We ran DFT-HSE06 on AsGa2In3NSb3 [P1] (remark: doubtful: it includes the strain energy of another functional's geometry) and found that its excess enthalpy over a mechanical mixture of C2 In3Ga2N2Sb3 and C2 In3Ga2As2Sb3 is 4.802 meV atom⁻¹.